First-principles data

L10 CoPt (space group P4/mmm), Ir substituting for Pt, 6.25% Ir by HISS (remark: doubtful: it relaxed to a cell whose proportions differ from the given one's by over 8%) => density of states N(E) averaged over approximately E_F ± 0.4 eV 0.259 states/eV per atom, degree of spin polarisation around E_F -30.06 %, net spin magnetic moment per cell 44 Bohr magnetons, largest local spin magnetic moment μ_spin 2.605 Bohr magnetons
tetragonal Ti₃O₄ (space group I4/mmm), substitutional S impurity at the O site (4-fold site), substitution level 1/20 by r2SCAN+D3(BJ)-ATM => density of states N(E) averaged over approximately E_F ± 0.4 eV 0.392 states/eV per atom
rock-salt InP (space group Fm3̄m) by HSE03 => density of states N(E) averaged over approximately E_F ± 0.4 eV 0.425 states/eV per atom
monoclinic ordered Mo₀.₅W₀.₅Pt (space group C2/m) by AM05 => density of states N(E) averaged over approximately E_F ± 0.4 eV 0.662 states/eV per atom
NiAs-type AlP, substitutional Sn impurity at the Al site, substitution level 1/36 by DFT (LDA) => density of states N(E) averaged over approximately E_F ± 0.4 eV 0.198 states/eV per atom
monoclinic Fe₂Pd₄Ni₅ (space group C2/m) by optPBE-vdW => density of states N(E) averaged over approximately E_F ± 0.4 eV 1.047 states/eV per atom, degree of spin polarisation around E_F -53.30 %, largest local spin magnetic moment μ_spin 2.906 Bohr magnetons
rhombohedral Zr₃TaTe₈ (space group R3̄m) by r2SCAN+D3(BJ) => density of states N(E) averaged over approximately E_F ± 0.4 eV 0.401 states/eV per atom
CsCu4S3 (space group P4/mmm), neutral Cs vacancy, 32-atom cell by DFT-HSE06 => density of states N(E) averaged over approximately E_F ± 0.4 eV 0.399 states/eV per atom
Ba2Pt5Ga4 (space group Fmmm) by SOGGA => density of states N(E) averaged over approximately E_F ± 0.4 eV 0.395 states/eV per atom
Ti5Ge3 (space group P63/mcm), Na substituting for Ti (8-fold site), 1 in 20 by DFT-PBEsol => density of states N(E) averaged over approximately E_F ± 0.4 eV 0.764 states/eV per atom
tetragonal Cu₂ZnSnS₄ (space group P4̄2m), neutral missing Cu atom, supercell size: 32 atoms by DFT-PBEsol => density of states N(E) averaged over approximately E_F ± 0.4 eV 0.377 states/eV per atom
SrZr2Pt2 (space group I4/mmm), neutral O interstitial, 25-atom cell by DFT-r2SCAN => density of states N(E) averaged over approximately E_F ± 0.4 eV 0.527 states/eV per atom
BaPtN (space group P42/mmc), neutral O interstitial, 24-atom cell by DFT-PBEsol => density of states N(E) averaged over approximately E_F ± 0.4 eV 0.322 states/eV per atom
tetragonal ordered Ta₀.₅Nb₀.₅C (space group P4/nmm) by DFT-r2SCAN => density of states N(E) averaged over approximately E_F ± 0.4 eV 0.323 states/eV per atom
purple plague (AuAl₂) (space group Fm3̄m), substitutional Cu impurity at the Al site, substitution level 1/32 by DFT (LDA) (remark: doubtful) => density of states N(E) averaged over approximately E_F ± 0.4 eV 0.348 states/eV per atom
rhombohedral SrLa₃Rh₈ (space group R3m) by HISS => density of states N(E) averaged over approximately E_F ± 0.4 eV 0.443 states/eV per atom
tetragonal Mg₉In₂Al (space group P4/mmm), substitutional Ga impurity at the Mg site (site 1 of 4), substitution level 1/36 by r2SCAN+SOC => density of states N(E) averaged over approximately E_F ± 0.4 eV 0.378 states/eV per atom
Pt5Se9Te (space group P1), neutral Pt vacancy (site 2 of 5), 30-atom cell by TASK => density of states N(E) averaged over approximately E_F ± 0.4 eV 0.330 states/eV per atom
triclinic Co₇Al₁₁Ge (space group P1), intermediate defect pair by DFT-HSE06 => density of states N(E) averaged over approximately E_F ± 0.4 eV 0.186 states/eV per atom
NpB12 (space group Fm-3m), C substituting for B, 2.08% C by DFT-PBEsol (remark: doubtful) => density of states N(E) averaged over approximately E_F ± 0.4 eV 0.397 states/eV per atom, net spin magnetic moment per cell 11.28 Bohr magnetons, largest local spin magnetic moment μ_spin 2.575 Bohr magnetons
rhombohedral Y₈Sb₃Te₄S (space group R3̄m), substitutional Sn impurity at the Sb site, substitution level 1/6 by MS0 => density of states N(E) averaged over approximately E_F ± 0.4 eV 0.398 states/eV per atom
SrIrZn2 (space group P63/mmc), Au substituting for Zn, 1 in 16 by optPBE-vdW => density of states N(E) averaged over approximately E_F ± 0.4 eV 0.501 states/eV per atom
hexagonal LaPdGa (space group P6̄2m), substitutional In impurity at the Pd site (next to 3 Ga and 6 La), dopant: In, 11.1% by DFT-r2SCAN => density of states N(E) averaged over approximately E_F ± 0.4 eV 0.578 states/eV per atom
HfZrTaSe6 (space group R3) by HSE06+D3(BJ) => density of states N(E) averaged over approximately E_F ± 0.4 eV 0.319 states/eV per atom